compound & system & method & result \\
\hline
gaseous La(tBu)Cl2⁻ & doublet, anion of: (tert-butyl)dichlorolanthanum & ωB97X-D3(BJ) & q_Hirshfeld(La) 0.21 e; q_Hirshfeld(tBu) -0.37 e; q_Hirshfeld per Cl atom -0.42 e; Hirshfeld ρs(La) 0.87; Hirshfeld spin population on the tert-butyl ligand 0.10; Hirshfeld atomic spin population of each Cl 0.01 \\
gaseous LaBr3⁺ & doublet, cation of: lanthanum tribromide & ωB97X-D3(BJ) & q_Hirshfeld(La) 1.09 e; lowest Br Hirshfeld atomic charge -0.15 e; maximum Hirshfeld atomic charge q_max(Br) 0.03 e; Hirshfeld ρs(La) 0.01; minimum Hirshfeld atomic spin population ρs(Br) 0.00; highest Hirshfeld-partitioned spin population at a single Br center 0.50 \\
gaseous LaCl3(PH3) & name: trichloro(phosphine)lanthanum & ωB97X-D3(BJ) & q_Hirshfeld(La) 0.76 e; q_Hirshfeld per Cl atom -0.34 e; sum of Hirshfeld atomic charges over the phosphine ligand 0.27 e \\